{"compound": "In2KClBr2", "space_group": "I4/mmm", "method": "r²SCAN", "remark": "without LO-TO splitting", "highest optical phonon frequency at Γ [cm^-1]": 137}
{"compound": "Ni2Y2GeSi", "space_group": "P-6m2", "method": "GGA-PBEsol", "remark": "without LO-TO splitting", "highest optical phonon frequency at Γ [cm^-1]": 324}
{"compound": "BePbS2", "space_group": "C2/m", "method": "PET-OMAD-S (machine-learned potential)", "remark": "without LO-TO splitting", "highest optical phonon frequency at Γ [cm^-1]": 595}
{"compound": "WTa2B6", "space_group": "R-3m", "method": "GGA-PBEsol", "remark": "without LO-TO splitting", "highest optical phonon frequency at Γ [cm^-1]": 840}